Calculated properties

At the vdW-DF2 level, As2W (Cmc2_1) (remark: doubtful: it includes the strain energy of another functional's geometry) shows a formation energy per atom of 0.34 eV atom⁻¹.
According to MACE-MPA-0 (machine-learned potential), NbTa8 (I4/mmm) has a Voigt–Reuss–Hill shear modulus of 31.80 GPa, a polycrystalline Young's modulus (Hill) of 90.50 GPa, an elastic tensor component C11 of 239.0 GPa, an elastic tensor component C12 of 175.4 GPa, an elastic tensor component C13 of 174.7 GPa and an elastic tensor component C33 of 236.5 GPa.
According to DFT (r2SCAN), V substituting for Ta (site 2 of 2) in Ta4TiC5 (R-3m) (1 in 16) has a length of lattice vector a of 3.133 Å, a lattice constant c of 38.26 Å, an average distance from the impurity site to the 6 nearest atoms of 2.196 Å and a ΔV_atom/V_atom of -0.801 %.
At the BEEF-vdW level, Co3Ti2Y(110) (P4/mmm) (thickness t = 4.2 Å) (remark: doubtful: it includes the strain energy of another functional's geometry) shows a surface energy γ of 1.50 J m-2.
At the DFT (PBEsol) level, Ge2Hf3SiTi3(10-10) (P-62m) (thickness t = 18.1 Å) shows a work function Φ of 3.84 eV.
At the MACE-MPA-0 (machine-learned potential) level, InPd12Sc3 (P4/mmm) shows a B_0 of 132 GPa.
At the HSE12s level, the (10-10) surface of CoAg2Cu3 (P-3m1) (9.2 Å film) (remark: doubtful: it includes the strain energy of another functional's geometry) shows a surface energy γ of 1.00 J m-2.
According to DFT (PBEsol), Al3Cu2Sr4 (C2/m) has a lowest Γ-point phonon frequency excluding acoustic modes (imaginary reported as negative) of 58.44 cm⁻¹.
At the DFT-LDA level, Ni2PtTi2(100) (P4/mbm) (thickness t = 10.1 Å) shows a DOS near E_F (about ±0.2 eV) of 0.759 states/eV per atom.
At the DFT (r2SCAN) level, cesium-site potassium in Al2Cs2O7Sb2 (P-3m1) (site fraction 1/6) shows a length of lattice vector a of 5.713 Å, a lattice constant c of 8.896 Å, an average distance from the impurity site to the 19 nearest atoms of 3.526 Å and a ΔV_atom/V_atom of -1.073 %.
According to WC, gold-site nickel in beta-AuTi3 (25% Ni doping) has a DOS near E_F (about ±0.4 eV) of 1.186 states/eV per atom.
At the DFT (PBEsol) level, a neutral In vacancy in ScIn (P4/mmm) (32-atom cell) shows a DOS near E_F (about ±0.4 eV) of 0.938 states/eV per atom.